crystal; case; theory; remark; piezoelectric coefficient e33 [C/m2]; piezoelectric coefficient e31 [C/m2]; piezoelectric coefficient e32 [C/m2]; piezoelectric coefficient e15 [C/m2]; piezoelectric coefficient e24 [C/m2]
HfO2 (polar orthorhombic, No. 29) doped with La and W on 6.25% and 3.12% of the cation sites respectively; zero stress, single Hf29La2WO64 SQS, single domain, axis 1 ∥ long axis, axis 3 ∥ P (fluorite reference); r2SCAN; not checked against measurements; -1.55; -2.49; -1.63; -0.37; 0.56